First-principles data

Within HSE06 + Boltzmann transport with a constant mean free path, L12 Pt3Ti (No. 221) (r2SCAN-optimized geometry) (remark: not checked against measurements) is found to have a transverse orbital magnetoresistance Δρ/ρ at Bλ = 100 T nm (averaged over three axes) of 1.3 %, a transverse orbital magnetoresistance Δρ/ρ at Bλ = 1000 T nm (averaged over three axes) of 65 %, an orbital magnetoresistance with field parallel to current (average of three axes, B times mean free path = 100 T nm) of 0.19 % and an orbital magnetoresistance with field parallel to current (average of three axes, B times mean free path = 1000 T nm) of 4.1 %.
Within PBEsol + Boltzmann transport with a constant mean free path, Al2Pd5Y (No. 139) (r2SCAN-optimized geometry) (remark: not checked against measurements) is found to have a transverse orbital magnetoresistance Δρ/ρ at Bλ = 100 T nm (averaged over three axes) of 0.81 %, a transverse orbital magnetoresistance Δρ/ρ at Bλ = 1000 T nm (averaged over three axes) of 29 %, an orbital magnetoresistance with field parallel to current (average of three axes, B times mean free path = 100 T nm) of 0.33 % and an orbital magnetoresistance with field parallel to current (average of three axes, B times mean free path = 1000 T nm) of 10 %.
Within LAK + Boltzmann transport with a constant mean free path, Ba2Cu3P4 (Ibam) (r2SCAN structure, axes c < a < b) (remark: not checked against measurements) is found to have a transverse orbital magnetoresistance Δρ/ρ at Bλ = 100 T nm (averaged over three axes) of 1.0 %, a transverse orbital magnetoresistance Δρ/ρ at Bλ = 1000 T nm (averaged over three axes) of 24 %, an orbital magnetoresistance with field parallel to current (average of three axes, B times mean free path = 100 T nm) of 0.23 % and an orbital magnetoresistance with field parallel to current (average of three axes, B times mean free path = 1000 T nm) of 7.0 %.
CsCl-type PdCa (r2SCAN-optimized geometry) was studied in r²SCAN + Boltzmann transport with a constant mean free path (remark: not checked against measurements), where its transverse orbital magnetoresistance Δρ/ρ at Bλ = 100 T nm (averaged over three axes) equals 1.1 %, its transverse orbital magnetoresistance Δρ/ρ at Bλ = 1000 T nm (averaged over three axes) equals 40 %, its orbital magnetoresistance with field parallel to current (average of three axes, B times mean free path = 100 T nm) equals 0.049 % and its orbital magnetoresistance with field parallel to current (average of three axes, B times mean free path = 1000 T nm) equals 0.60 %.
AlPd2Y (No. 194) (r2SCAN-optimized geometry) was studied in HSE06 + Boltzmann transport with a constant mean free path (remark: not checked against measurements), where its transverse orbital magnetoresistance Δρ/ρ at Bλ = 100 T nm (averaged over three axes) equals 2.3 %, its transverse orbital magnetoresistance Δρ/ρ at Bλ = 1000 T nm (averaged over three axes) equals 44 %, its orbital magnetoresistance with field parallel to current (average of three axes, B times mean free path = 100 T nm) equals 1.2 % and its orbital magnetoresistance with field parallel to current (average of three axes, B times mean free path = 1000 T nm) equals 17 %.
Within r²SCAN + Boltzmann transport with a constant mean free path, CuIrB (No. 43) (r2SCAN-optimized geometry with lattice parameters c < a < b) (remark: not checked against measurements) is found to have a transverse orbital magnetoresistance Δρ/ρ at Bλ = 100 T nm (averaged over three axes) of 2.7 %, a transverse orbital magnetoresistance Δρ/ρ at Bλ = 1000 T nm (averaged over three axes) of 70 %, an orbital magnetoresistance with field parallel to current (average of three axes, B times mean free path = 100 T nm) of 1.2 % and an orbital magnetoresistance with field parallel to current (average of three axes, B times mean free path = 1000 T nm) of 22 %.
Within PBEsol + Boltzmann transport with a constant mean free path, filled skutterudite Ru4LaSb12 (r2SCAN-optimized geometry) (remark: not checked against measurements) is found to have a transverse orbital magnetoresistance Δρ/ρ at Bλ = 100 T nm (averaged over three axes) of 2.1 %, a transverse orbital magnetoresistance Δρ/ρ at Bλ = 1000 T nm (averaged over three axes) of 63 %, an orbital magnetoresistance with field parallel to current (average of three axes, B times mean free path = 100 T nm) of 1.3 % and an orbital magnetoresistance with field parallel to current (average of three axes, B times mean free path = 1000 T nm) of 27 %.
Within r²SCAN+SOC + Boltzmann transport with a constant mean free path, θ-Ga2Cu (r2SCAN-optimized geometry) (remark: not checked against measurements) is found to have a transverse orbital magnetoresistance Δρ/ρ at Bλ = 100 T nm (averaged over three axes) of 0.83 %, a transverse orbital magnetoresistance Δρ/ρ at Bλ = 1000 T nm (averaged over three axes) of 32 %, an orbital magnetoresistance with field parallel to current (average of three axes, B times mean free path = 100 T nm) of 0.31 % and an orbital magnetoresistance with field parallel to current (average of three axes, B times mean free path = 1000 T nm) of 11 %.
antiperovskite InLa3C (r2SCAN-optimized geometry) was studied in HSE06 + Boltzmann transport with a constant mean free path (remark: not checked against measurements), where its transverse orbital magnetoresistance Δρ/ρ at Bλ = 100 T nm (averaged over three axes) equals 6.6 %, its transverse orbital magnetoresistance Δρ/ρ at Bλ = 1000 T nm (averaged over three axes) equals 130 %, its orbital magnetoresistance with field parallel to current (average of three axes, B times mean free path = 100 T nm) equals 3.3 % and its orbital magnetoresistance with field parallel to current (average of three axes, B times mean free path = 1000 T nm) equals 24 %.
Within HSE06 + Boltzmann transport with a constant mean free path, IrNb3 (No. 223) (r2SCAN-optimized geometry) (remark: not checked against measurements) is found to have a transverse orbital magnetoresistance Δρ/ρ at Bλ = 100 T nm (averaged over three axes) of 1.3 %, a transverse orbital magnetoresistance Δρ/ρ at Bλ = 1000 T nm (averaged over three axes) of 36 %, an orbital magnetoresistance with field parallel to current (average of three axes, B times mean free path = 100 T nm) of 0.37 % and an orbital magnetoresistance with field parallel to current (average of three axes, B times mean free path = 1000 T nm) of 3.9 %.
δ-yttrium dihydride (r2SCAN-optimized geometry) was studied in HSE06 + Boltzmann transport with a constant mean free path (remark: not checked against measurements), where its transverse orbital magnetoresistance Δρ/ρ at Bλ = 100 T nm (averaged over three axes) equals 0.063 %, its transverse orbital magnetoresistance Δρ/ρ at Bλ = 1000 T nm (averaged over three axes) equals 5.4 %, its orbital magnetoresistance with field parallel to current (average of three axes, B times mean free path = 100 T nm) equals 0.056 % and its orbital magnetoresistance with field parallel to current (average of three axes, B times mean free path = 1000 T nm) equals 4.6 %.
CuZr2 (No. 12) (r2SCAN-relaxed structure, b < c < a) was studied in r²SCAN+SOC + Boltzmann transport with a constant mean free path (remark: not checked against measurements), where its transverse orbital magnetoresistance Δρ/ρ at Bλ = 100 T nm (averaged over three axes) equals 1.8 %, its transverse orbital magnetoresistance Δρ/ρ at Bλ = 1000 T nm (averaged over three axes) equals 50 %, its orbital magnetoresistance with field parallel to current (average of three axes, B times mean free path = 100 T nm) equals 1.1 % and its orbital magnetoresistance with field parallel to current (average of three axes, B times mean free path = 1000 T nm) equals 26 %.
Within r²SCAN+SOC + Boltzmann transport with a constant mean free path, Re2Sc5C7 (No. 65) (r2SCAN-optimized geometry with lattice parameters c < a < b) (remark: not checked against measurements) is found to have a transverse orbital magnetoresistance Δρ/ρ at Bλ = 100 T nm (averaged over three axes) of 1.6 %, a transverse orbital magnetoresistance Δρ/ρ at Bλ = 1000 T nm (averaged over three axes) of 52 %, an orbital magnetoresistance with field parallel to current (average of three axes, B times mean free path = 100 T nm) of 0.80 % and an orbital magnetoresistance with field parallel to current (average of three axes, B times mean free path = 1000 T nm) of 19 %.
Hf2InC MAX phase (P63/mmc) (r2SCAN structure) was studied in HSE06 + Boltzmann transport with a constant mean free path (remark: not checked against measurements), where its transverse orbital magnetoresistance Δρ/ρ at Bλ = 100 T nm (averaged over three axes) equals 1.3 %, its transverse orbital magnetoresistance Δρ/ρ at Bλ = 1000 T nm (averaged over three axes) equals 48 %, its orbital magnetoresistance with field parallel to current (average of three axes, B times mean free path = 100 T nm) equals 0.25 % and its orbital magnetoresistance with field parallel to current (average of three axes, B times mean free path = 1000 T nm) equals 4.8 %.
Within r²SCAN+SOC + Boltzmann transport with a constant mean free path, CsCl-type InLa (r2SCAN-optimized geometry) (remark: not checked against measurements; the lattice has imaginary phonons at 295 K in one or more functionals) is found to have a transverse orbital magnetoresistance Δρ/ρ at Bλ = 100 T nm (averaged over three axes) of 0.56 %, a transverse orbital magnetoresistance Δρ/ρ at Bλ = 1000 T nm (averaged over three axes) of 27 %, an orbital magnetoresistance with field parallel to current (average of three axes, B times mean free path = 100 T nm) of 0.13 % and an orbital magnetoresistance with field parallel to current (average of three axes, B times mean free path = 1000 T nm) of 3.1 %.
Cu2TlS2 (No. 139) (r2SCAN-optimized geometry) was studied in HSE06 + Boltzmann transport with a constant mean free path (remark: not checked against measurements), where its transverse orbital magnetoresistance Δρ/ρ at Bλ = 100 T nm (averaged over three axes) equals 0.77 %, its transverse orbital magnetoresistance Δρ/ρ at Bλ = 1000 T nm (averaged over three axes) equals 34 %, its orbital magnetoresistance with field parallel to current (average of three axes, B times mean free path = 100 T nm) equals 0.44 % and its orbital magnetoresistance with field parallel to current (average of three axes, B times mean free path = 1000 T nm) equals 17 %.